Calculated properties

Al3Sc in Pm-3m, helium trapped by the aluminum vacancy, He with 8 Al and 4 Sc neighbors | r2SCAN (remark: not checked against measurements) | binding energy of interstitial He to the vacancy (positive if they attract, without zero-point energy) 1.70 eV | binding energy of interstitial He to the vacancy (positive if they attract, with zero-point energy) 1.74 eV
Si2Ti in Fddd, helium trapped by the titanium vacancy, He with 10 Si and 4 Ti neighbors | r²SCAN+rVV10 on rescaled r²SCAN geometries (remark: not checked against measurements) | binding energy of interstitial He to the vacancy (positive if they attract, without zero-point energy) 2.78 eV | binding energy of interstitial He to the vacancy (positive if they attract, with zero-point energy from r2SCAN) 2.79 eV
NTa in P-6m2, helium trapped by the nitrogen vacancy, He with 2 N and 4 Ta neighbors | PBEsol on rescaled r²SCAN geometries (remark: not checked against measurements) | binding energy of interstitial He to the vacancy (positive if they attract, without zero-point energy) 1.56 eV | binding energy of interstitial He to the vacancy (positive if they attract, with zero-point energy from r2SCAN) 1.64 eV